Calculated properties

Crystal & Space group & Functional & R at λ = 450 nm [%] & R at λ = 550 nm [%] & R at λ = 633 nm [%] & R at λ = 650 nm [%] \\
\hline
Zr2Cu5Zn12 & R-3m & r2SCAN & 41 & 53 & 59 & 61 \\
cubic Sr$_{2}$MnAlO$_{6}$ & Fm-3m, cubic & r²SCAN+U & 16 & 11 & 8 & 8 \\